Computed values

With PET-MAD-S 1.6 (machine-learned potential), we obtain for the (010) surface plane of ordered Nb0.5Ta0.5Si (Amm2) (4.9-Å-thick slab) an E_surf of 2.3 J m⁻².

Calculations on the (100) surface of KCdSb (P4/nmm) (14.4 Å film) with r²SCAN yield an E_surf of 0.4 J m⁻².

With BLYP, we obtain for the (010) surface plane of CsGeBr2Cl (Cm) (16.0-Å-thick slab) (remark: doubtful: it includes the strain energy of another functional's geometry) an E_surf of 0.0 J m⁻².

Calculations on the (11-20) surface plane of IrAl3 (R-3m) (5.8-Å-thick slab) with r²SCAN yield an E_surf of 1.6 J m⁻².

Calculations on the (11-20) surface plane of InGaAlN3 (P3m1) (6.6-Å-thick slab) with LDA (remark: doubtful: it includes the strain energy of another functional's geometry) yield an E_surf of 1.7 J m⁻².

Calculations on the (10-10) surface plane of NiMn (R-3m) (4.9-Å-thick slab) with GGA-PBE (remark: doubtful: it includes the strain energy of another functional's geometry) yield an E_surf of 3.1 J m⁻².

With LDA, we obtain for the (001) surface plane of B1 MgS (10.4-Å-thick slab) (remark: doubtful: it includes the strain energy of another functional's geometry) an E_surf of 0.6 J m⁻².

Calculations on the (10-10) surface of LiC6 (P6/mmm) (11.2 Å film) with GGA-PBEsol yield an E_surf of 4.1 J m⁻².

With SevenNet-0 (machine-learned potential), we obtain for the (100) surface of GaAl4N5 (C2/m) (4.2 Å film) an E_surf of 3.6 J m⁻².

Calculations on the (10-10) surface plane of ordered Sn0.5Si0.5C (P63mc) (5.8-Å-thick slab) with MACE-MPA-0+D3(BJ) (machine-learned potential) yield an E_surf of 1.5 J m⁻².

With optB88-vdW, we obtain for the (11-20) surface of Sn2STe (R-3m) (6.4 Å film) (remark: doubtful: it includes the strain energy of another functional's geometry) an E_surf of 0.6 J m⁻².

With GGA-PBE, we obtain for the (11-20) surface plane of ordered MgS0.5Se0.25Te0.25 (P3m1) (10.5-Å-thick slab) (remark: doubtful: it includes the strain energy of another functional's geometry) an E_surf of 0.4 J m⁻².

With GGA-PBE, we obtain for the (11-20) surface plane of ordered In0.5Al0.5Sb (R3m) (11.4-Å-thick slab) an E_surf of 0.4 J m⁻².

Calculations on the (11-20) surface of Bh CoPt (P-6m2) (8.0 Å film) with MACE-MPA-0 (machine-learned potential) yield an E_surf of 2.0 J m⁻².

Calculations on the (010) surface plane of NiCuAl2 (Cm) (7.3-Å-thick slab) with PET-OMat-S (machine-learned potential) yield an E_surf of 1.7 J m⁻².

Calculations on the (001) surface plane of MgCuAl2 (Cmcm) (14.2-Å-thick slab) with LDA (remark: doubtful: it includes the strain energy of another functional's geometry) yield an E_surf of 1.6 J m⁻².

With GGA-PBE, we obtain for the (11-20) surface plane of InGaZnO4 (R3m) (5.0-Å-thick slab) an E_surf of 1.1 J m⁻².

Calculations on the (100) surface plane of tetragonal HfH2 (3.5-Å-thick slab) with GGA-PBEsol yield an E_surf of 1.9 J m⁻².

Calculations on the (100) surface plane of loellingite FeAs2 (10.5-Å-thick slab) with SevenNet-l3i5 (machine-learned potential) yield an E_surf of 1.5 J m⁻².

With r²SCAN, we obtain for the (11-20) surface plane of C2Si (P3m1) (7.3-Å-thick slab) an E_surf of 2.4 J m⁻².

With LDA, we obtain for the (100) surface plane of IrNiGe2 (Pmn21) (5.4-Å-thick slab) (remark: doubtful: it includes the strain energy of another functional's geometry) an E_surf of 1.9 J m⁻².

With GGA-PBE, we obtain for the (10-10) surface plane of ordered Sc0.5In0.5N (R-3m) (5.6-Å-thick slab) (remark: doubtful: it includes the strain energy of another functional's geometry) an E_surf of 2.3 J m⁻².

Calculations on the (010) surface plane of Li2TaSbN4 (C2/m) (6.1-Å-thick slab) with LDA yield an E_surf of 2.0 J m⁻².

Calculations on the (001) surface plane of WMo2Si6 (C222) (13.2-Å-thick slab) with PW91 (remark: doubtful: it includes the strain energy of another functional's geometry) yield an E_surf of 1.9 J m⁻².